Calculated properties

Ti2PtIn [P4/mmm] by HSE06 hybrid DFT (remark: doubtful: it includes the strain energy of another functional's geometry) → formation energy per atom -0.55 eV per atom
MgZnHgO3 [#10], +2% uniaxial deformation along [001], cell otherwise fixed by DFT (PBEsol) (remark: doubtful) → ε∞ (isotropic average) 6.478, direction-averaged n(0) 2.545
Pb2Ge3Si3 [Amm2] by HISS → mean atomic volume 25.0 A^3/atom
Sc2HfInC [#123], uniaxial [110] strain of +0.5% by HSE06 hybrid DFT → softest optical mode frequency at q = 0 (negative if unstable) 124.8 cm⁻¹